B2GP-PLYP-D3(BJ)//ωB97X-D3(BJ) gives the gas-phase dissociative ionization e⁻ + WCl5(OiPr) → WCl4(OiPr)⁺ + Cl + 2 e⁻ (remark: not checked against measurements) a 0 K thermochemical limit for the reaction of 10.12 eV. PBE0-D3(BJ)//ωB97X-D3(BJ) predicts that electron-impact ion-pair formation from gas-phase GaBrI giving GaI⁺ and Br⁻ (remark: not checked against measurements) has a 0 K thermochemical limit for the reaction of 7.54 eV. B2GP-PLYP-D3(BJ)//ωB97X-D3(BJ) predicts that the gas-phase dissociative electron attachment e⁻ + SbMe3 → SbMe2 + CH3⁻ (remark: not checked against measurements) has a 0 K thermochemical limit for the reaction of 2.49 eV. CCSD(T)//ωB97X-D3(BJ) gives the gas-phase ion-pair formation e⁻ + NC4H8 → C4H7N⁺ (SMILES C1=NCCC1) + H⁻ + e⁻ (parent molecule: the neutral radical of the pyrrolidino ligand) (remark: not checked against measurements) a 0 K thermochemical limit for the reaction of 9.71 eV. B2GP-PLYP-D3(BJ)//ωB97X-D3(BJ) predicts that dissociative electron capture by gaseous SiHBr3 to give SiHBr2⁻ and atomic bromine (remark: not checked against measurements) has a 0 K thermochemical limit for the reaction of 1.35 eV. B2GP-PLYP-D3(BJ)//ωB97X-D3(BJ) predicts that the gas-phase dissociative ionization e⁻ + Pt(CO)3(PH3) → Pt(CO)3 + PH3⁺ + 2 e⁻ (remark: not checked against measurements) has a 0 K thermochemical limit for the reaction of 10.51 eV. CCSD(T)//ωB97X-D3(BJ) gives the gas-phase dissociative electron attachment e⁻ + GaCl(OH) → GaCl + OH⁻ (remark: not checked against measurements) a 0 K thermochemical limit for the reaction of 0.28 eV. B2GP-PLYP-D3(BJ)//ωB97X-D3(BJ) predicts that the gas-phase dissociative ionization e⁻ + GeCl3(acac) → GeCl3⁺ + acac + 2 e⁻ (acac: acetylacetonato) (remark: not checked against measurements) has a 0 K thermochemical limit for the reaction of 11.61 eV. r2SCAN-D4//ωB97X-D3(BJ) gives the reaction MoCl(CO)(g) + e⁻ → MoCl(g) + CO⁺(g) + 2e⁻ (remark: not checked against measurements) a 0 K thermochemical limit for the reaction of 15.50 eV. r2SCAN-D4//ωB97X-D3(BJ) gives the gas-phase dissociative electron attachment e⁻ + AlHEt → AlH⁻ + C2H5 (remark: not checked against measurements) a 0 K thermochemical limit for the reaction of 1.40 eV. PBE0-D3(BJ)//ωB97X-D3(BJ) gives the gas-phase dissociative electron attachment e⁻ + nPrOH → CH2CH2OH⁻ + CH3 (parent molecule: 1-propanol) (remark: not checked against measurements) a 0 K thermochemical limit for the reaction of 3.19 eV. PBE0-D3(BJ)//ωB97X-D3(BJ) predicts that the reaction Pt(CO)2(NH3)(g) + e⁻ → Pt(CO)(NH3)(g) + CO⁺(g) + 2e⁻ (remark: not checked against measurements) has a 0 K thermochemical limit for the reaction of 14.76 eV. r2SCAN-D4//ωB97X-D3(BJ) predicts that the gas-phase dissociative electron attachment e⁻ + SbH2(tBu) → SbH(tBu)⁻ + H (remark: not checked against measurements) has a 0 K thermochemical limit for the reaction of 1.58 eV. PBE0-D3(BJ)//ωB97X-D3(BJ) gives the gas-phase dissociative electron attachment e⁻ + RhCp(SMe2) → RhCp⁻ + Me2S (remark: not checked against measurements; a ground state's spin is unsure) a 0 K thermochemical limit for the reaction of 0.74 eV. B2GP-PLYP-D3(BJ)//ωB97X-D3(BJ) gives the gas-phase dissociative ionization e⁻ + BBr3(PMe3) → BBr2(PMe3)⁺ + Br + 2 e⁻ (remark: not checked against measurements) a 0 K thermochemical limit for the reaction of 9.33 eV. CCSD(T)//ωB97X-D3(BJ) predicts that the gas-phase ion-pair formation e⁻ + AlH2(SMe) → AlH2⁺ + SMe⁻ + e⁻ (remark: not checked against measurements) has a 0 K thermochemical limit for the reaction of 9.20 eV. B2GP-PLYP-D3(BJ)//ωB97X-D3(BJ) gives the gas-phase dissociative ionization e⁻ + nBuNH2 → nPr + CH2NH2⁺ + 2 e⁻ (parent molecule: butylamine) (remark: this method's mean absolute error is over its lab check's limit) a 0 K thermochemical limit for the reaction of 9.57 eV. ωB97M-V//ωB97X-D3(BJ) gives the gas-phase dissociative ionization e⁻ + WSCl → WCl⁺ + S + 2 e⁻ (remark: not checked against measurements) a 0 K thermochemical limit for the reaction of 13.36 eV. r2SCAN-D4//ωB97X-D3(BJ) predicts that the gas-phase dissociative electron attachment e⁻ + VCl4 → VCl3 + Cl⁻ (remark: not checked against measurements) has a 0 K thermochemical limit for the reaction of -0.10 eV. ωB97M-V//ωB97X-D3(BJ) predicts that the gas-phase dissociative ionization e⁻ + SiMeF → SiF⁺ + CH3 + 2 e⁻ (remark: not checked against measurements) has a 0 K thermochemical limit for the reaction of 10.44 eV. ωB97M-V//ωB97X-D3(BJ) predicts that the gas-phase dissociative ionization e⁻ + LaCp2 → LaCp + Cp⁺ + 2 e⁻ (remark: not checked against measurements; a ground state's spin is unsure; spin-contaminated) has a 0 K thermochemical limit for the reaction of 12.57 eV. ωB97M-V//ωB97X-D3(BJ) predicts that the gas-phase dissociative ionization e⁻ + RhCp(py) → Rh(py)⁺ (rearranged) + Cp + 2 e⁻ (py: pyridine) (remark: not checked against measurements) has a 0 K thermochemical limit for the reaction of 9.69 eV. r2SCAN-D4//ωB97X-D3(BJ) gives the gas-phase dissociative ionization e⁻ + SiH2(OtBu) → SiH2 + OtBu⁺ (rearranged) + 2 e⁻ (remark: not checked against measurements) a 0 K thermochemical limit for the reaction of 9.84 eV. ωB97M-V//ωB97X-D3(BJ) gives the gas-phase dissociative ionization e⁻ + GaCl(NH2) → GaCl + NH2⁺ + 2 e⁻ (remark: not checked against measurements) a 0 K thermochemical limit for the reaction of 12.40 eV.